Calculated properties

crystal & space group & case & functional & remark & result \\
\hline
polar orthorhombic HfO$_2$ with Ti substituting for 12.5% of the cations & - & (001) film, -2% biaxial strain, Hf$_{28}$Ti$_4$O$_{64}$ SQS cell, homogeneous polarization switching via the tetragonal phase & r2SCAN+rVV10 & the tetragonal structure is distorted & mean travel of the anions relative to the cations 0.611 Å; effective charge of an anion over its travel -2.03 e \\
amorphous In2O3 & - & O atom (bonded to 4 In; 3.36 Å from the defect) at an O vacancy (charge +2; the missing O was bonded to 4 In; nearest metals In at 2.4 Å, In at 2.4 Å, In at 2.4 Å, In at 2.5 Å and In at 3.1 Å) & DFT-r2SCAN & such values missed their lab check; a learned potential made the glass & quadrupole coupling C_Q of ¹⁷O 2.30 MHz; field-gradient asymmetry η 0.06 \\
amorphous InGaZnO4 with 6.9 OH per nm² & - & band of the twist of SiH2 bonded to two O (one mode per cell) at the reacting site after the step O-SiH2(NHtBu)* + H2O → O-SiH2(OH)* + tBuNH2 (earlier: SiH2(NHtBu)2 binds at O-H and loses NHtBu as tBuNH2), 1.2 nm² cell & rev-vdW-DF2 & such values missed their lab check in r2SCAN+rVV10; one small patch, and a learned potential made the glass; the product may have lower forms & harmonic wavenumber 748 cm-1 \\
diamond(111), with one H on each top C atom & - & those unreacted C-H bonds that were held in place (11 per cell) around the step C-H* + MoO2Cl2 → C-MoO2Cl* + HCl, 0.9 nm² cell & finite-field PBEsol & not checked against measurements; each bond is taken as a local mode & summed infrared intensity of their stretches (before the step, field normal to the surface) 140 km/mol \\
first-order saddle point on the gas-phase protolysis pathway from SnCl$_4$ + CH$_3$SH to Sn(CH$_3$S)Cl$_3$ + HCl & - & reaction path with 2S+1 = 1 & ωB97X-D3(BJ) & - & magnitude of the imaginary frequency 793 cm-1; total Hirshfeld charge on the first reactant's atoms -0.23 e \\
W(110) (clean surface) & - & surface W atom (bonded to 10 W, and to O of the adsorbate; 0.1 Å above the adsorbate-free surface's top heavy atom) beside intact adsorbed AlMe2(OiPr), coverage = 0.88/nm2 & RPBE ΔSCF on r2SCAN+rVV10 geometries & its lab check passed, but had no case like this; at best metastable, as a reacted form is lower & core-level W 4f7/2 binding energy (from the Fermi level, calibrated to one measured line) 31.49 eV; core-level W 4f7/2 binding-energy shift (relative to the substrate's own line) 0.10 eV \\
post-reactive complex for PtHCl(CO)$_2$ + AlH$_3$ → PtH$_2$(CO)$_2$ + AlH$_2$Cl (ligand exchange, gas phase) & - & multiplicity = 1 & r2SCAN-D4//ωB97X-D3(BJ) & not checked against measurements & enthalpy at 298 K relative to the separated reactants -198.0 kJ/mol \\
4H-SiC & P63mc & Ga on Si's site next to Ti on Si's site, 4H polytype, charge 0, spin 1/2, on the hexagonal site of Si and the quasi-cubic site of Si, about Cs symmetry, nucleus: Ga with 4 C at 1.98 to 2.05 Å, part of the defect, 2.02 Å from the atom with the most spin & PBEsol on HSE06 geometries & probably depends on the cell's size; the isotropic part lacks core polarization & isotropic ⁶⁹Ga hyperfine coupling a -38.4 MHz; axial ⁶⁹Ga hyperfine coupling b (A∥ = a + 2b) 14.8 MHz \\
reaction Hhfac* → hfac* + H* on Al/Cu-terminated η2-CuAl(001) (axes b < c < a) & - & Hhfac: hexafluoroacetylacetone (enol), hfac: hexafluoroacetylacetonate & rev-vdW-DF2 & this method missed its lab check; the surface itself rearranges & activation barrier from the adsorbed reactant 0.68 eV; energy of the transition state relative to the gas-phase reactant -2.28 eV \\
a-Si$_2$N$_2$O whose surface holds 1.7 NH$_2$, 3.4 OH and 3.4 NH per nm² & - & Al atom (bonded to 2 C and Cl, and to O of the surface) of intact adsorbed AlMe2Cl, coverage = 0.85/nm2 & PBEsol ΔSCF on r2SCAN+rVV10 geometries & its lab check passed, but had no case like this; one small patch, and a learned potential made the glass; the surface is metastable, as it has a lower form; its calibration, in a metal, may not carry over & core-level Al 2p3/2 binding energy (from the vacuum level of the adsorbate-free surface, calibrated to one measured line) 78.30 eV \\
the reaction CHCHCH* + O* → CHCHC* + OH* on Rh(100) & - & - & harmonic transition-state theory on RPBE//rev-vdW-DF2 & - & log10 of the forward rate constant in s⁻¹ (200 °C, per site at unit coverages) 5.0; log10 of the forward rate constant in s⁻¹ (300 °C, per site at unit coverages) 6.3; log10 of the forward rate constant in s⁻¹ (400 °C, per site at unit coverages) 7.2; log10 of the backward rate constant in s⁻¹ (300 °C, per site at unit coverages) 7.6 \\
otherwise adsorbate-free Si(001)-(2×1) slab containing rebonded SB steps & - & reaction PH2* → PH* + H* (decomposition of an adsorbed fragment; the group's H moves to a surface Si atom that is three or more bonds from its site, and its P atom bonds to a surface Si atom that is bonded to its site) at two neighbouring rebonded atoms at a step's foot (Si-PH2 and Si-H), surface cell area 4.73 nm² & r2SCAN+rVV10 & this method missed its lab check on barriers; a bare dimer is flat rather than buckled in some state; a spin crossing wasn't calculated; the steps were kept buckled, though a level form with spins is lower in some methods & activation barrier 1.16 eV; reverse barrier 1.87 eV \\
V_OH defect (one H inside an O vacancy) in amorphous SnO$_2$ & - & defect charge +1, H bridging two Sn at 1.77 and 2.06 Å, H to nearest O 2.63 Å & DFT-r2SCAN & a learned potential made the glass; this method's wavenumbers just missed their lab check & highest harmonic wavenumber of H 1692 cm-1; Bader charge of H -0.39 e \\
aqueous conversion of [Ce(NO2)(H2O)7]²⁺ (capped square antiprismatic, doublet, ligand bound by 2 O) to [Ce(NO2)(H2O)7]²⁺ (square antiprismatic, doublet, ligand bound by 1 O) & - & ligand, in any protonation state: nitrite & ωB97M-V/SMD//B3LYP-D4 with 12 explicit outer waters and a learned potential's vibrations & not checked against measurements; unsure by about 10 kJ/mol & standard Gibbs energy change at 25 °C 17.0 kJ/mol \\
reaction Ir(EtCp)(chd)* → Ir(chd)* + (EtCp)* on Ir(211) precovered with 7.7 O per nm² & - & 1.82 nm² cell, chd: 1,3-cyclohexadiene & rev-vdW-DF2 & this method missed its lab check on clean surfaces' barriers; an adsorbate's ring lies on the surface, and has nearly left its metal; the barrier may be too high, as the path starts above the reactants' lowest state & activation barrier from the adsorbed reactant 0.54 eV \\
amorphous Ga2O3 & - & Ga atom (bonded to 4 O; 3.71 Å from the defect) at an O vacancy with one H 3.0 Å away (charge -1; as H on metal; the missing O was bonded to 3 Ga; the metals nearest to the vacant site are Ga at 1.5 Å, Ga at 1.8 Å, Ga at 2.3 Å, Ga at 3.2 Å and Ga at 3.5 Å) & LAK on r2SCAN geometries & such values missed their lab check; a learned potential made the glass; metals trap two of the electrons & quadrupole coupling C_Q of ⁷¹Ga -11.5 MHz \\
amorphous In-Ga-Zn oxide (In:Ga:Zn = 3:2:1) & - & O atom (bonded to 3 In and 1 Zn at 2.09 to 2.39 Å), defect-free, quenched sample 6 & HSE06 on r2SCAN geometries & such values missed their lab check; a learned potential made the glass; the sign means little, as η is near 1 & quadrupole coupling C_Q of ¹⁷O 2.77 MHz \\
(0001)-oriented β-Si$_3$N$_4$ covered by NH$_2$ and NH species at respective areal densities of 6.0 and 6.0 per nm² & - & etch step (*N)2(*NH)SiF + HF(g) + H2O(g) → (*N)2SiF2···*NH2 + H2O(g) (HF adding across the Si-N back bond (to *NH), with H2O as the proton's relay; biaxially strained by -2%), 1.44 nm² supercell & HSE06-D3(BJ)//r2SCAN+rVV10 with a ωB97M-V cluster correction & not checked against measurements & co-adsorption energy of both molecules before reaction (negative if bound) -1.25 eV \\
Al$_3$Ni$_2$ & P$\bar{3}$m1 & Cl at an interstitial site, preferred site, Cl from HCl with H$_2$ evolution & RPBE on rescaled r2SCAN geometries & not checked against measurements; the lowest interstitial has a host atom off its site, which may take a high barrier to reach; in the undisturbed crystal it would dissolve less, bind to vacancies much more strongly and perhaps move faster & solution energy (without zero-point energy) 2.94 eV; solution energy (with zero-point energy from r2SCAN) 2.93 eV \\
amorphous gallium-zinc oxide (1:1 Ga:Zn) & - & O atom (neighbours Ga at 1.91 Å (which has 4 O), Ga at 1.92 Å (4 O), Zn at 1.98 Å (4 O), Zn at 2.25 Å (4 O)), defect-free, melt-quenched sample 2, broadened by 1 eV, energy scale aligned to the experimental peak of ZnO & r2SCAN with half a core hole & such values missed their lab check; a learned potential made the glass & onset of the O K-edge absorption (where the cross-section reaches 0.25 Mb) 533.09 eV; centroid of the O K-edge absorption (over 528 to 548 eV) 539.02 eV; peak energy of the O K-edge absorption (1st of 3 peaks) 536.6 eV; peak energy of the O K-edge absorption (2nd of 3 peaks) 542.1 eV; peak energy of the O K-edge absorption (3rd of 3 peaks) 546.9 eV \\
gaseous CoCp(NMe3) & - & name: (cyclopentadienyl)(trimethylamine)cobalt & ωB97M-V//ωB97X-D3(BJ) & not checked against measurements & vertical ionization energy 5.57 eV; adiabatic ionization energy 5.55 eV \\
alpha-Al2O3 & R-3c & Zn on Al's site next to interstitial H, charge +1, spin 1/2, about C1 symmetry, nucleus: Al with 6 O at 1.82 to 1.98 Å, 1.89 Å from the atom with the most spin & DFT-HSE06 & - & quadrupole coupling eQVzz/h of ²⁷Al -2.51 MHz; field-gradient asymmetry η 0.12; net spin on the atom (in its Voronoi cell) -0.008 electrons; net s spin on the atom (in its PAW sphere) -0.003 electrons; net p spin on the atom (in its PAW sphere) -0.005 electrons; net d spin on the atom (in its PAW sphere) -0.002 electrons \\
Hf$_{0.5}$Zr$_{0.5}$O$_2$ with the monoclinic P21/c structure and dual cation substitution by Ba (6.25%) and W (6.25%) & - & zero stress, one Hf$_{14}$Zr$_{14}$Ba$_2$W$_2$O$_{64}$ special quasirandom structure (SQS) & DFT-HSE06 & not checked against measurements & computed band gap (counting any defect levels) 4.24 eV \\
cubic CdTe & - & Te vacancy defect, charge +2, atom: Cd with 3 Te at 2.76 Å, 3.6 Å from the defect & PBEsol ΔSCF on r2SCAN geometries & such values missed their lab check, which had only other elements & core-level Cd 3d binding-energy shift (relative to the perfect crystal) 0.89 eV \\